DFT results

Compound & Space group & Theory & Bulk modulus [GPa] \\
\hline
cubic HfRu$_2$In & Fm$\bar{3}$m & DFT-PBEsol & 203 \\
tetragonal NbVMo$_2$ & P4/mmm & PET-OMAD-S (machine-learned potential) & 207 \\
SnSbO2I & I4mm & DFT-PBEsol & 51 \\
rhombohedral Zn$_5$S$_3$SeTe & R3m & MACE-MPA-0 (machine-learned potential) & 57 \\
orthorhombic BaAgIn$_2$Ge & Imm2 & DFT-PBEsol & 52 \\
monoclinic Cs$_2$SrZn$_2$Se$_3$S & Cm & DFT-PBEsol & 24 \\
orthorhombic Cs$_2$Rb$_2$TeHI & Imm2 & DFT-PBEsol & 12 \\
orthorhombic Al$_3$InSb$_2$Bi$_2$ & Fmm2 & DFT-PBEsol & 45 \\
AlAg2InO4 & P-3m1 & DFT-PBEsol & 141 \\
tetragonal NbRh$_2$Hg & I4/mmm & DFT-PBEsol & 228 \\
tetragonal W$_5$Al & P4/mmm & DFT-PBEsol & 265 \\
ScLaNi4 & F-43m & DFT-PBEsol & 132 \\